Al₂OSr₆ [Fm3̄m], lattice parameters set to Sr₆In₂O values | PBEsol | density of states within about 0.2 eV of the Fermi energy: 1.246 states/eV per atom
Y4SnTe4 [C2/m] | mBEEF | density of states within about 0.2 eV of the Fermi energy: 0.060 states/eV per atom
titanium diselenide [R3̄m] | rev-vdW-DF2 | density of states within about 0.2 eV of the Fermi energy: 0.316 states/eV per atom | ⟨vF⟩: 3.907 10⁵ m/s | Voigt–Reuss–Hill shear modulus: 15.62 GPa | E_VRH: 40.68 GPa | elastic constant C11: 104.4 GPa | elastic constant C12: 24.16 GPa
CoCr₆Ni [P6̄m2] | PBEsol | density of states within about 0.2 eV of the Fermi energy: 1.315 states/eV per atom
LuScSi₂ [Amm2] | r2SCAN | density of states within about 0.2 eV of the Fermi energy: 0.456 states/eV per atom | ⟨vF⟩: 4.965 10⁵ m/s | Voigt–Reuss–Hill shear modulus: 73.68 GPa | E_VRH: 178.7 GPa | VRH Poisson's ratio: 0.213 | longitudinal acoustic velocity (polycrystalline average): 5.783 km/s
distorted 1T-niobium ditelluride, biaxially strained by -1.5% in the (100) plane, cell otherwise fixed | r2SCAN | density of states within about 0.2 eV of the Fermi energy: 0.401 states/eV per atom
HfLi₄Sc₅ [P4/mmm], lattice parameters set to Sc₅HfCu₄ values | MGGAC | density of states within about 0.2 eV of the Fermi energy: 1.120 states/eV per atom
Al₂CuTi₂ [I4mm], biaxially strained by +2% in the (001) plane, cell otherwise fixed | r2SCAN | density of states within about 0.2 eV of the Fermi energy: 0.624 states/eV per atom | elastic strain energy: 9.694 meV atom⁻¹ | ⟨σ∥⟩ (tension positive): 5.221 GPa
Mo₄TaW₅ [P4/mmm], ε_biax = +1.5% in the (001) plane | r2SCAN (remark: doubtful) | density of states within about 0.2 eV of the Fermi energy: 0.507 states/eV per atom
CoIn6 [P4/mmm], -2% uniaxial strain along [100] | PBEsol | density of states within about 0.2 eV of the Fermi energy: 0.649 states/eV per atom | elastic strain energy: 2.452 meV atom⁻¹ | uniaxial stress (tension positive): -1.400 GPa
BaPbCoGe2 [I4mm], on the lattice of BaPbRhGe2 | r2SCAN | density of states within about 0.2 eV of the Fermi energy: 0.582 states/eV per atom
FeMnV [P4/nmm] | LDA (remark: doubtful: the cell isn't fully relaxed) | density of states within about 0.2 eV of the Fermi energy: 1.037 states/eV per atom | spin polarization P close to the Fermi level: 0.41 % | maximum local spin moment: 0.909 μ_B
CoNiCu3 [Imm2], at 5 GPa | OFR2 | density of states within about 0.2 eV of the Fermi energy: 0.706 states/eV per atom | spin polarization P close to the Fermi level: -47.45 % | maximum local spin moment: 1.677 μ_B
Sc₄Se₃Sn [Cmmm], ε_biax = -2.25% in the (010) plane | LDA | density of states within about 0.2 eV of the Fermi energy: 0.473 states/eV per atom
Cu₂LiP₂Sm [P3̄m1] | PBEsol | density of states within about 0.2 eV of the Fermi energy: 1.630 states/eV per atom | spin polarization P close to the Fermi level: 87.55 % | maximum local spin moment: 5.283 μ_B
Co₇Pt [P6̄m2] | HSE06 | density of states within about 0.2 eV of the Fermi energy: 0.242 states/eV per atom | spin polarization P close to the Fermi level: -20.79 % | maximum local spin moment: 2.131 μ_B
NbS₂Se₂Sn [R3m], at p = 3 GPa | r2SCAN+D3(BJ) | density of states within about 0.2 eV of the Fermi energy: 0.638 states/eV per atom
Ag₅Pt₃ [R3̄m] | r2SCAN+rVV10 (remark: doubtful) | density of states within about 0.2 eV of the Fermi energy: 0.345 states/eV per atom
Cu₇Rh [Fm3̄m], ε_biax = -1% in the (001) plane | PBEsol | density of states within about 0.2 eV of the Fermi energy: 0.453 states/eV per atom | elastic strain energy: 1.256 meV atom⁻¹ | ⟨σ∥⟩ (tension positive): -1.663 GPa
ScZr2Au3Al3 [Amm2], on the lattice of ScZr2Cu3Al3 | vdW-DF-cx | density of states within about 0.2 eV of the Fermi energy: 0.387 states/eV per atom
AgAsSr [P6̄m2] | rSCAN | density of states within about 0.2 eV of the Fermi energy: 0.121 states/eV per atom
ordered Ta₀.₁₂₅Nb₀.₈₇₅ [Immm], lattice parameters set to TaMo₇ values | HISS | density of states within about 0.2 eV of the Fermi energy: 1.050 states/eV per atom
Br₄Cl₂IrK₂ [I4/mmm] | BLYP (remark: doubtful: the smearing may have much effect on the result) | density of states within about 0.2 eV of the Fermi energy: 0.881 states/eV per atom | spin polarization P close to the Fermi level: -9.06 % | maximum local spin moment: 0.116 μ_B
Ba2In7Sn [P-4m2], -1.5% uniaxial strain along [110], other dimensions held | PBEsol (remark: doubtful) | density of states within about 0.2 eV of the Fermi energy: 0.283 states/eV per atom